DFT results

product complex for the gas-phase abstraction reaction RhH(CO)4 + O → Rh(CO)4 + OH, triplet
functional: ωB97X-D3(BJ)
Rh–H separation for the bond that undergoes scission in the reaction: 2.55 Å
MBO of the Rh–H bond that breaks in the reaction: 0.02
O-H internuclear distance for the bond formed in going from reactants to products: 0.97 Å
Mayer bond order of the new O–H bond made by the reaction: 0.98